| Compound | System | Theory | Remark | Result |
|---|---|---|---|---|
| the gas-phase ion-pair formation e⁻ + HfHCl2 → HfHCl⁺ + Cl⁻ + e⁻ | - | CCSD(T)//ωB97X-D3(BJ) | not checked against measurements | thermochemical onset at 0 K 9.05 eV |
| Ni substituting for Al at the Σ3 (111)[1-10] symmetric tilt grain boundary in CsCl-type RuAl | most stable site, one solute atom per 0.62 nm² | DFT-r2SCAN | - | minimum Ni-Ru distance from the solute 2.47 Å; minimum Ni-Al distance from the solute 3.04 Å; Bader partial charge of the Ni impurity atom 0.04 e; atomic magnetic moment of the Ni solute, Hirshfeld partitioning 0.20 μ_B; site volume of the Ni solute from Voronoi tessellation 14.0 Å3 |